1. FeGaGe (Fddd): r2SCAN+DMFT at 600 K with a fixed double counting, paramagnetic, with an assumed rate for phonons electrical resistivity at 600 K from dynamical mean-field theory 100 uOhm cm
2. Na2CoGeO4 (Pmn21): r2SCAN+U bulk modulus B 80 GPa
3. ordered Hf0.5Zr1.5C (R-3m): r²SCAN density 7.66 g/cm^3, energy relative to competing phases 7 meV atom⁻¹, atomisation energy per atom 7.20 eV per atom, DOS(E_F) 0.30 per eV per atom
4. Zn2Co3O8 (P63mc): r²SCAN density 5.69 g/cm^3, energy relative to competing phases 44 meV atom⁻¹, atomisation energy per atom 4.33 eV per atom
5. Rb2WO4 (Pnma): r2SCANh magnetic moment per atom 0.0 μB per atom
6. Hf4GaN2 (Cmcm), gap: HSE06: r2SCAN, with independent particles absorber thickness for OD = 3 at λ = 193 nm 61 nm, refractive index n of the film at 193 nm 1.98, film k at 193 nm 1.75
7. kesterite Ag2ZnSnTe4: MPB, on r2SCAN with the gap of HSE06 min. wavelength for anomalous dispersion (negative β_2) in a waveguide 1748 nm
8. Hf4AlC2 (Cmcm), (001) surface: r²SCAN surface energy per unit area 2.1 J m⁻²
9. SrV2O5 (Pmmn): r2SCAN+U (remark: without scattering by spins) κ_ph,a (300 K, r2SCAN+U BTE) 10.03 W m⁻¹ K⁻¹, lattice thermal conductivity along the b axis at 300 K (BTE, r2SCAN+U) 7.08 W m⁻¹ K⁻¹, lattice thermal conductivity along the c axis at 300 K (BTE, r2SCAN+U) 4.57 W m⁻¹ K⁻¹, lattice thermal conductivity along the most conductive direction at 300 K (BTE, r2SCAN+U) 10.03 W m⁻¹ K⁻¹, average lattice thermal conductivity of the isotopically pure crystal at 300 K (BTE, r2SCAN+U) 7.26 W m⁻¹ K⁻¹
10. Sc2ZrN3 (C2/m): r²SCAN width of the transparency window above the lowest plasmon 0.69 eV, width of the photon-energy interval showing hyperbolic behaviour 0.00 eV, CIELAB chroma 57, CIE L* 36, a* value 52, CIE 1976 colour parameter b* -24
11. Sn3WO6 (R-3): HSE06 calculated electronic band gap 1.2 eV
12. NdGa3(BO3)4 (R32): r²SCAN bulk modulus B 192 GPa